{"formula": "Ga₂GeS₄", "sg": "Cccm", "xc": "HSE", "calculated least direct gap [eV]": 2.89, "calculated band gap with spin-orbit coupling [eV]": 2.78}
{"formula": "Na2MnH9", "sg": "P-62m", "xc": "HSE", "calculated least direct gap [eV]": 5.30, "calculated band gap with spin-orbit coupling [eV]": 5.25}